formula, symmetry, theory, Hill shear modulus [GPa], aggregate Young's modulus Y (VRH) [GPa], elastic stiffness c11 [GPa], elastic stiffness c12 [GPa], elastic stiffness c44 [GPa]
Cs2SiF6, Fm-3m, PBEsol, 7.10, 19.00, 28.78, 14.95, 7.22